r2SCAN gives La6ScZn5 in #65 an optical absorption per unit volume of a small spherical particle in water between 400 and 700 nm of 18 μm²/μm³ and an optical absorption per unit volume of a small spherical particle in water between 700 and 1350 nm of 4.4 μm²/μm³.
r2SCAN predicts that GaInLaMg2 in #107 has an optical absorption per unit volume of a small spherical particle in water between 400 and 700 nm of 17 μm²/μm³ and an optical absorption per unit volume of a small spherical particle in water between 700 and 1350 nm of 5.0 μm²/μm³.
r2SCAN predicts that BaCuIn4 in #63 has an optical absorption per unit volume of a small spherical particle in water between 400 and 700 nm of 15 μm²/μm³ and an optical absorption per unit volume of a small spherical particle in water between 700 and 1350 nm of 3.1 μm²/μm³.
r2SCAN gives CaCu8In3 in #160 an optical absorption per unit volume of a small spherical particle in water between 400 and 700 nm of 15 μm²/μm³ and an optical absorption per unit volume of a small spherical particle in water between 700 and 1350 nm of 4.2 μm²/μm³.
r2SCAN predicts that Ag6Ga8In in #148 has an optical absorption per unit volume of a small spherical particle in water between 400 and 700 nm of 8.0 μm²/μm³ and an optical absorption per unit volume of a small spherical particle in water between 700 and 1350 nm of 2.0 μm²/μm³.
r2SCAN predicts that PSc4Se2Si in #10 has an optical absorption per unit volume of a small spherical particle in water between 400 and 700 nm of 16 μm²/μm³ and an optical absorption per unit volume of a small spherical particle in water between 700 and 1350 nm of 6.7 μm²/μm³.
r2SCAN predicts that Ba2Ir3RhSn4 in #115 has an optical absorption per unit volume of a small spherical particle in water between 400 and 700 nm of 24 μm²/μm³ and an optical absorption per unit volume of a small spherical particle in water between 700 and 1350 nm of 5.9 μm²/μm³.
r2SCAN predicts that B2 MgPd has an optical absorption per unit volume of a small spherical particle in water between 400 and 700 nm of 33 μm²/μm³ and an optical absorption per unit volume of a small spherical particle in water between 700 and 1350 nm of 3.0 μm²/μm³.
r2SCAN predicts that Au2Cu2Zn3 in #166 has an optical absorption per unit volume of a small spherical particle in water between 400 and 700 nm of 24 μm²/μm³ and an optical absorption per unit volume of a small spherical particle in water between 700 and 1350 nm of 1.0 μm²/μm³.
r2SCAN gives Cu4Zn5Zr2 in #69 an optical absorption per unit volume of a small spherical particle in water between 400 and 700 nm of 17 μm²/μm³ and an optical absorption per unit volume of a small spherical particle in water between 700 and 1350 nm of 3.5 μm²/μm³.
r2SCAN predicts that InNi4Sc in #216 has an optical absorption per unit volume of a small spherical particle in water between 400 and 700 nm of 18 μm²/μm³ and an optical absorption per unit volume of a small spherical particle in water between 700 and 1350 nm of 4.1 μm²/μm³.
r2SCAN gives InSr2Zn3 in #69 an optical absorption per unit volume of a small spherical particle in water between 400 and 700 nm of 38 μm²/μm³ and an optical absorption per unit volume of a small spherical particle in water between 700 and 1350 nm of 4.6 μm²/μm³.
r2SCAN gives PtScSn in #190 an optical absorption per unit volume of a small spherical particle in water between 400 and 700 nm of 12 μm²/μm³ and an optical absorption per unit volume of a small spherical particle in water between 700 and 1350 nm of 3.3 μm²/μm³.
r2SCAN gives CaIn6Sn in #123 an optical absorption per unit volume of a small spherical particle in water between 400 and 700 nm of 6.6 μm²/μm³ and an optical absorption per unit volume of a small spherical particle in water between 700 and 1350 nm of 1.5 μm²/μm³.
r2SCAN predicts that Ca3Pd4Si4 in #71 has an optical absorption per unit volume of a small spherical particle in water between 400 and 700 nm of 30 μm²/μm³ and an optical absorption per unit volume of a small spherical particle in water between 700 and 1350 nm of 8.2 μm²/μm³.
r2SCAN gives Sc4Rh3Pd in P4/mmm an optical absorption per unit volume of a small spherical particle in water between 400 and 700 nm of 24 μm²/μm³ and an optical absorption per unit volume of a small spherical particle in water between 700 and 1350 nm of 6.2 μm²/μm³.
r2SCAN predicts that Au3CuY2 in #99 has an optical absorption per unit volume of a small spherical particle in water between 400 and 700 nm of 17 μm²/μm³ and an optical absorption per unit volume of a small spherical particle in water between 700 and 1350 nm of 6.1 μm²/μm³.
r2SCAN predicts that LaRhPtGa2 in P4/nmm has an optical absorption per unit volume of a small spherical particle in water between 400 and 700 nm of 20 μm²/μm³ and an optical absorption per unit volume of a small spherical particle in water between 700 and 1350 nm of 6.4 μm²/μm³.
r2SCAN predicts that Ga12MgY4 in #229 has an optical absorption per unit volume of a small spherical particle in water between 400 and 700 nm of 11 μm²/μm³ and an optical absorption per unit volume of a small spherical particle in water between 700 and 1350 nm of 3.4 μm²/μm³.
r2SCAN predicts that RhIrGe4 in C2/c has an optical absorption per unit volume of a small spherical particle in water between 400 and 700 nm of 21 μm²/μm³ and an optical absorption per unit volume of a small spherical particle in water between 700 and 1350 nm of 4.5 μm²/μm³.
r2SCAN predicts that AsLaPd in #187 has an optical absorption per unit volume of a small spherical particle in water between 400 and 700 nm of 13 μm²/μm³ and an optical absorption per unit volume of a small spherical particle in water between 700 and 1350 nm of 1.9 μm²/μm³.
r2SCAN gives Ga6La2Mn in #225 an optical absorption per unit volume of a small spherical particle in water between 400 and 700 nm of 14 μm²/μm³ and an optical absorption per unit volume of a small spherical particle in water between 700 and 1350 nm of 4.5 μm²/μm³.
r2SCAN gives Ca4NRh in #15 an optical absorption per unit volume of a small spherical particle in water between 400 and 700 nm of 26 μm²/μm³ and an optical absorption per unit volume of a small spherical particle in water between 700 and 1350 nm of 12 μm²/μm³.
r2SCAN gives Al4Ca2IrPt in #38 an optical absorption per unit volume of a small spherical particle in water between 400 and 700 nm of 25 μm²/μm³ and an optical absorption per unit volume of a small spherical particle in water between 700 and 1350 nm of 5.9 μm²/μm³.
r2SCAN predicts that IrTi3 in #71 has an optical absorption per unit volume of a small spherical particle in water between 400 and 700 nm of 13 μm²/μm³ and an optical absorption per unit volume of a small spherical particle in water between 700 and 1350 nm of 3.5 μm²/μm³.
r2SCAN gives Ca4PdAg2 in R-3m an optical absorption per unit volume of a small spherical particle in water between 400 and 700 nm of 48 μm²/μm³ and an optical absorption per unit volume of a small spherical particle in water between 700 and 1350 nm of 5.1 μm²/μm³.
r2SCAN gives V2WPd in Cmmm an optical absorption per unit volume of a small spherical particle in water between 400 and 700 nm of 11 μm²/μm³ and an optical absorption per unit volume of a small spherical particle in water between 700 and 1350 nm of 3.9 μm²/μm³.
r2SCAN gives TiWCr4 in F-43m an optical absorption per unit volume of a small spherical particle in water between 400 and 700 nm of 7.8 μm²/μm³ and an optical absorption per unit volume of a small spherical particle in water between 700 and 1350 nm of 2.5 μm²/μm³.
r2SCAN gives MgAg6Ge in P4/mmm an optical absorption per unit volume of a small spherical particle in water between 400 and 700 nm of 23 μm²/μm³ and an optical absorption per unit volume of a small spherical particle in water between 700 and 1350 nm of 2.4 μm²/μm³.
r2SCAN gives SrSc2Pt3 in P4/mmm an optical absorption per unit volume of a small spherical particle in water between 400 and 700 nm of 30 μm²/μm³ and an optical absorption per unit volume of a small spherical particle in water between 700 and 1350 nm of 5.4 μm²/μm³.
r2SCAN+rVV10 gives In3SnBi in C2/m an optical absorption per unit volume of a small spherical particle in water between 400 and 700 nm of 6.0 μm²/μm³ and an optical absorption per unit volume of a small spherical particle in water between 700 and 1350 nm of 1.4 μm²/μm³.
r2SCAN gives Cu3SbS4 in P-43m an optical absorption per unit volume of a small spherical particle in water between 400 and 700 nm of 9.5 μm²/μm³ and an optical absorption per unit volume of a small spherical particle in water between 700 and 1350 nm of 8.1 μm²/μm³.